Simulation summary

We ran GGA-PBEsol on NiGe (R-3m) and found that its heat of formation is -0.14 eV/atom.

When WMoPt3Al7 (P312) is calculated with rev-vdW-DF2 (remark: doubtful: it includes the strain energy of another functional's geometry), the heat of formation is -0.40 eV/atom.

When ZrVAl₆ (P4/mmm) is calculated with PBE+rVV10L, the DOS within ~0.4 eV of E_F is 0.570 states/eV per atom, the degree of spin polarisation around E_F is 24.62 % and the maximum atom-resolved spin moment is 1.359 μ_B.

When rutile HfO₂ is calculated with HSE06@PBE, the calculated widest DOS gap near the Fermi level E_F is 5.788 eV and the calculated energy gap between occupied and unoccupied states is 5.788 eV. Experiment gives HfO2 (phase not stated) a band gap of 6.0 eV (gate dielectric).

When a (010)-oriented NaCuO₂ surface (C2/m) (thickness t = 5.5 Å) is calculated with PET-MAD-S 1.6+D3(BJ) (machine-learned potential), the surface energy per unit area is 2.39 J/m2.

We ran r²SCAN on ordered PbSe₀.₂₅S₀.₂₅Te₀.₅ (P4/mmm) and found that its mixing enthalpy with respect to P4/mmm Pb₂SeTe and P4/mmm Pb₂STe is 1.778 meV/atom.

We ran GGA-PBE on a (11-20)-oriented CuSi₂P₃ surface (P3m1) (thickness t = 3.7 Å) and found that its surface energy per unit area is 0.41 J/m2.

We ran LDA on a (001)-oriented FeB-type TiSi surface (thickness t = 10.0 Å) and found that its DOS within ~0.2 eV of E_F is 0.883 states/eV per atom.

When a Li-on-Zn substitution (Li_Zn) in gahnite (ZnAl₂O₄) (1 out of 4) is calculated with GGA-PBE (remark: doubtful: the moment doesn't fit the electron count, so bands are partly filled on this k-mesh), the calculated widest DOS gap near the Fermi level E_F is 4.692 eV and the calculated energy gap between occupied and unoccupied states is 0.000 eV.

When a (001)-oriented surface of stolzite (PbWO₄) (thickness t = 6.0 Å) is calculated with PET-OMat-S (machine-learned potential), the surface energy per unit area is 0.18 J/m2.

We ran r²SCAN on a (100)-oriented ScBSe₃ surface (I-4m2) (thickness t = 7.2 Å) and found that its electron affinity (EA) is 5.69 eV.

When a (111)-oriented TaRu₃ surface (Pm-3m) (thickness t = 8.9 Å) is calculated with r²SCAN, the DOS within ~0.2 eV of E_F is 0.999 states/eV per atom.

When La substituting for Ba (site 3 of 3) in Ba4Ta2O9 (P63/m) (1 in 8) is calculated with SevenNet-l3i5 (machine-learned potential), the substitutional energy is -1.08 eV.

We ran HSE on a nanosheet of MnZnBr₄ (P2/m) (2L) and found that its electron affinity (EA) is 3.53 eV.

We ran SevenNet-0 (machine-learned potential) on a neutral N vacancy (V_N) in HfN (P6₃/mmc) (supercell of 36 atoms, under hafnium-rich conditions) and found that its energy of formation is -0.21 eV.

When a (100)-oriented rutile VO₂ surface (P4₂/mnm) (thickness t = 11.3 Å) is calculated with LDA, the DOS within ~0.2 eV of E_F is 0.647 states/eV per atom.

We ran HSE on FeTeS (Pmn2₁) and found that its calculated bandgap energy is 1.36 eV.

When a neutral Na vacancy (V_Na) (site 1 of 3) in KNa₅S₆ (Amm2) (36-atom host supercell) is calculated with WC (remark: doubtful), the cell spin magnetic moment is 0.002 μ_B and the maximum atom-resolved spin moment is 0.001 μ_B.

When ordered Cd₀.₇₅Hg₀.₂₅Se (Pm) is calculated with GGA-PBE, the a-axis length is 7.169 Å, the lattice parameter b is 4.391 Å, the c-axis length is 7.597 Å, the density is 5.927 g cm⁻³, the mean distance to the closest neighbouring atom is 2.682 Å and the β (conventional cell) is 90.00 °.

We ran WC on ordered Na₀.₇₅Li₀.₂₅I (R-3m) (remark: doubtful: it includes the strain energy of another functional's geometry) and found that its heat of formation is -1.49 eV/atom.

When In substituting for Sn in a sheet of SnAsSe3 (1 in 6) is calculated with GGA-PBE (remark: doubtful), the cell spin magnetic moment is 0.500 μ_B and the maximum atom-resolved spin moment is 0.052 μ_B.

When ordered Sc₀.₇₅Al₀.₂₅N (Pm-3m) is calculated with GGA-PBEsol, the volume is 10.6 Å³ per atom.

We ran GGA-PBEsol on a (010) film of Ta2O5 (about 13 Å thick) and found that its VBM depth below vacuum is 5.62 eV.

We ran BLYP on Cd2TiSnO6 (R3) (remark: doubtful) and found that its reciprocal of the direction-averaged inverse hole effective mass is 1.314 m_0.